## MoO₂Cl₂ on OH-terminated Si(111), all top-layer Si dangling bonds capped by OH, coverage 0.87 per nm², reacted: split into MoOCl2 (on O) and O (on Si), 1 Mo-O bond opened
rev-vdW-DF2//r²SCAN+rVV10 results
remark: not checked against measurements; an idealized termination; other products may be lower
adsorption energy of the reacted state relative to the gas-phase molecule (negative if exothermic): -1.22 eV

## MoO₂Cl₂ on GaN(101̄0) with each top-layer Ga capped by one F and each top-layer N by one H, coverage 1.01 per nm², reacted: MoO2FCl2 (with F from the surface, on F and Ga)
r²SCAN+rVV10 results
remark: not checked against measurements; other products may be lower
adsorption energy of the reacted state relative to the gas-phase molecule (negative if exothermic): -1.23 eV

## OH adsorbed on AlN(0001), with OH on three in four of the top Al atoms and H2O on the rest, coverage 1.00 per nm², reacted: OH2 (with H from the surface, unbound)
r²SCAN+rVV10 results
remark: not checked against measurements; the slab has an unscreened polarization field; the surface is metastable, as it has a lower form
adsorption energy of the reacted state relative to the gas-phase molecule (negative if exothermic): -0.89 eV

## Hf(NMe2)4 adsorbed on bare WC(0001), ending in W, coverage 1.14 per nm², reacted: split into HfC8H23N4 (on W) and H (on W), 1 C-H bond opened
vdW-DF2 results
remark: the same calculation in r2SCAN+rVV10 missed its lab check; other products may be lower
adsorption energy of the reacted state relative to the gas-phase molecule (negative if exothermic): -2.79 eV